DFT results

[r2SCAN+rVV10] 2H-CrS2: bulk modulus B = 41 GPa
[DFT (r2SCAN)] CaCu15ZnGa15Te32 in P1: theoretical density = 5.77 g/cc, decomposition energy ΔEd (compound minus competing phases) = 25 meV per atom, atomisation energy per atom = 3.15 eV/atom
[DFT-PBEsol] Ti3BN in Cmcm: atomic volume = 11.3 Å³ per atom
[a learned potential, on a structure that the potential relaxed and DFT didn't] Pt3B in R-3m, #166: MLIP-relaxed volume (no DFT relaxation) = 13.06 Å³ per atom, formation energy from a machine-learning potential on its own relaxed structure without DFT relaxation = -0.102 eV/atom, MLP-predicted formation energy with respect to competing phases for a structure relaxed by the MLP only, without DFT = 53 meV per atom
[r2SCAN+rVV10] In2V3Cl8 in C2/m, #12: atomic volume = 24.5 Å³ per atom
[DFT (r2SCAN)] Ca2Mo3O8 in P63mc, #186: magnetic moment = 0.00 μB per atom
[r2SCAN+rVV10] ordered Cd0.5Zn0.5BeTe2 in Pmn21, #31: atomic volume = 26.6 Å³ per atom
[DFT (r2SCAN)] Mg2GeSe3 in P-3m1: magnetic moment = 0.00 μB per atom
[the study of adsorption in HSE06+D4 (starting from r2SCAN's structures)] BeZn2Si3As6 in I-42d, #122, (110)-oriented surface, slab: large: HSE06-D4 Ead of H = -0.01 eV
[r2SCAN+rVV10] Ba3SiO in C2/c, #15: calculated minimum direct band gap = 0.25 eV
[DFT-PBEsol] Cs4PtSn9 in I4mm: magnetic moment = 0.00 μB per atom
[r2SCAN+rVV10] TlW3Te3 in P63/m, #176, (12-30)-oriented surface: surface energy = 0.32 J/m²